Calculated properties

Sc2MnIr2NiAl2 (P-4m2) by PBEsol (remark: without LO-TO splitting) -> highest Γ-point phonon frequency 326 cm⁻¹
tetragonal RhPdNi2Ga2 (P4mm) by PET-OMat-S (machine-learned potential) -> B0 160 GPa
monoclinic ordered Al0.125Sc0.75In0.125N (C2/m) by r²SCAN -> reciprocal of the direction-averaged inverse hole effective mass 0.385 m_e
anhydrous copper nitroprusside (FeCuC5N6O), +0.8% equibiaxial strain in (110) by PBEsol -> average volume per atom 19.5 Å^3/atom
tetragonal Cu8Co (I4/mmm) by PBEsol -> density of electronic states g(E) within roughly 0.2 eV on either side of the Fermi level 0.534 states/eV per atom, spin polarization near the Fermi level -39.20 %, largest local magnetic moment (spin contribution) 1.221 μ_B
MgTaO2 (C2/m) by r2SCAN+rVV10 -> density of electronic states g(E) within roughly 0.2 eV on either side of the Fermi level 0.203 states/eV per atom, ⟨vF⟩ 7.141 10⁵ m/s
hexagonal Ca3Hg3As2Sb (P-62m) by PBEsol -> average volume per atom 24.8 Å^3/atom
LiNbFeSn (F-43m), -0.5% biaxial strain in the (001) plane by r2SCANh -> calculated smallest valence-to-conduction band gap at the same k-point 1.916 eV
orthorhombic Rh2Pd3Pt3 (C222) by r2SCAN+SOC -> density of electronic states g(E) within roughly 0.2 eV on either side of the Fermi level 1.709 states/eV per atom
trigonal ordered Cd0.75Zn0.25S0.75Te0.25 (P3m1), -1% strain applied along the [11-20] axis by SevenNet-0+D3(BJ) (machine-learned potential) -> average volume per atom 25.7 Å^3/atom
monoclinic TiWAl6 (C2/m) by MACE-MPA-0 (machine-learned potential) -> lowest optical-branch frequency at the BZ center (negative for an imaginary mode) 145.1 cm⁻¹
Hf3Cr2C2N3 (R3m) by MS-B86bl (remark: doubtful: it includes the strain energy of another functional's geometry) -> E_form -0.88 eV/atom
hexagonal Hf6CuGa2 (P-62m), at 8 GPa by PBEsol -> average volume per atom 18.0 Å^3/atom
tetragonal Y2TiIrSi2 (P-4m2) by vdW-DF-cx -> density of electronic states g(E) within roughly 0.2 eV on either side of the Fermi level 0.906 states/eV per atom, spin polarization near the Fermi level -1.23 %, largest local magnetic moment (spin contribution) 0.289 μ_B
orthorhombic Li2HgSiSe4 (Ama2) by r²SCAN -> me* 0.15 m_e
TiV3Te8 (R-3m), spins parallel by HSE06+D3(BJ) -> density of electronic states g(E) within roughly 0.4 eV on either side of the Fermi level 0.310 states/eV per atom, spin polarization near the Fermi level 35.51 %, largest local magnetic moment (spin contribution) 1.811 μ_B